[r2SCAN with HSE06's shift] melt-quenched amorphous As11Ge11Se78 (remark: a learned potential made the glass): refractive index at 1550 nm = 2.551
[r2SCAN+rVV10] amorphous Ta74Si26 oxide (remark: a learned potential made the glass): density = 5.867 g/cm³, Young's modulus = 73.1 GPa, mean coordination of the cations = 5.01, mean bond length = 1.872 Å, formation energy = -2.98 eV/atom